Computed values

K2NiF4-type Ba2SnO4 (0 0 1), 13.2 Å film / RPBE / ionization potential (IP): 3.03 eV
GaAlN2 (P3m1), (11-20) surface, 4.8 Å film / HSE06@PBE / ionization potential (IP): 6.33 eV
B1 PbS (0 0 1), 6.0 Å film / DFT (PBE) / ionization potential (IP): 4.50 eV [experimental value: PbS (Fm-3m): ionisation energy = 5 eV (photoemission threshold)]
zinc-blende GaN (1 1 0), 6.4 Å film / HSE06@PBE / ionization potential (IP): 6.67 eV [experimental value: GaN (P63mc): ionisation energy = 7.5 eV (p-type; sum of electron affinity and band gap)]
Bi3Sb2AsSe3Te6, two-dimensional (2D) nanosheet / rVV10 (remark: doubtful) / ionization potential (IP): 5.61 eV
Ge2BiSb3Te8 (Cm), two-dimensional (2D) nanosheet, 1 layer / rev-vdW-DF2 (remark: doubtful) / ionization potential (IP): 4.73 eV
2H-SnS2 (P-3m1), two-dimensional (2D) nanosheet, 4 layers / HSEsol / ionization potential (IP): 7.26 eV [experimental value: SnS2 (P-3m1): ionisation energy = 6.44 eV (single crystal, 300 K, slight surface contamination, possible band bending, XPS)]
Sb4AsPS4 (0 1 0) (Cm), 7.9 Å film / DFT (PBEsol) / ionization potential (IP): 5.23 eV